crystal & case & functional & remark & result \\
\hline
CH₃CH₂CH₃ adsorbate on γ-phase TiAl(110) with Al termination & - & RPBE//rev-vdW-DF2 & the same calculation in rev-vdW-DF2 missed its lab check & Ead (negative = bound) 0.10 eV; formation energy (reference species: CH₄(g), H₂(g)) 1.71 eV \\
SiH₄ adsorbed on bare 4H-SiC(112̄0) & adsorbed as the whole molecule, 0.93 per square nanometre & RPBE-D3//r²SCAN+rVV10 & the same calculation in r2SCAN+rVV10 missed its lab check; at best metastable, as a reacted form is lower in r2SCAN+rVV10 & energy of adsorption, negative when adsorption is favorable -0.54 eV \\